DFT results

Task: estimate the r2SCAN+rVV10 result for one Cr atom on free-standing pristine graphene sheet under 4% biaxial tension (where it lands).
Answer: Cr Bader charge 0.39 e and r_min(Cr–C) 2.36 Å

Task: estimate the r2SCAN+rVV10 result for Cr adatom on free-standing O-doped 1H-MoTe2 monolayer (one upper-face Te replaced by O) (where it lands from below).
Answer: Cr Bader charge 0.54 e, Hirshfeld moment on Cr 4.74 Bohr magnetons, total spin moment M_tot 6 Bohr magnetons and r_min(Cr–Te) 2.73 Å

Task: estimate the r2SCAN+rVV10 result for single Cr atom on suspended single-layer 1H-WSe2 with one V_Se in the top face (where it lands from below).
Answer: Cr Bader charge 0.73 e, Hirshfeld moment on Cr 4.61 Bohr magnetons, total spin moment M_tot 6 Bohr magnetons, r_min(Cr–Se) 2.52 Å and r_min(Cr–W) 3.20 Å

Task: estimate the r2SCAN result for Cr on W's site at the top of the slip by 1/2[1-11] on (110) in W [Im-3m].
Answer: Bader charge of Cr at the site nearest the fault plane 0.42 e, distance between chromium and its closest atom, for Cr on the site nearest the fault plane 2.657 Å, Bader charge on Cr in the bulk-like region far from the fault 0.39 e, shortest bond length of Cr in the bulk-like region away from the fault 2.711 Å and relaxation volume far from the fault -3.7 Å³

Task: estimate the r2SCAN+rVV10 result for single Cr atom on Se-deficient freestanding monolayer 1T-HfSe2, with a closest pair of Se atoms removed from the top and bottom surfaces (where it lands).
Answer: Cr Bader charge 0.13 e, r_min(Cr–Se) 2.54 Å and r_min(Cr–Hf) 2.83 Å

Task: estimate the r2SCAN+rVV10 result for one Cr atom on free-standing monolayer 1H-MoS2 with Re in place of one Mo (where it lands).
Answer: Cr Bader charge 0.82 e, Hirshfeld moment on Cr 4.46 Bohr magnetons, total spin moment M_tot 5 Bohr magnetons, r_min(Cr–S) 2.38 Å and r_min(Cr–Re) 3.04 Å

Q: What does r2SCAN give for substitutional Cr on the Al sublattice at an anti-phase boundary on (110) in nickel monoaluminide [Pm-3m] (with a shift of 1/2[1-11], after sliding sideways from the ideal structure)?
A: The Bader charge of Cr at the site nearest the fault plane is 0.57 e, the distance between chromium and its closest atom, for Cr on the site nearest the fault plane is 2.51 Å, the Bader charge on Cr in the bulk-like region far from the fault is 0.68 e, the shortest bond length of Cr in the bulk-like region away from the fault is 2.524 Å and the relaxation volume far from the fault is 1.5 Å³.

Q: What does r2SCAN+rVV10 give for single chromium adatom on suspended monolayer TiS2 (1T polytype) without defects (where it lands)?
A: The Cr Bader charge is 1.07 e, the r_min(Cr–S) is 2.27 Å and the r_min(Cr–Ti) is 3.11 Å.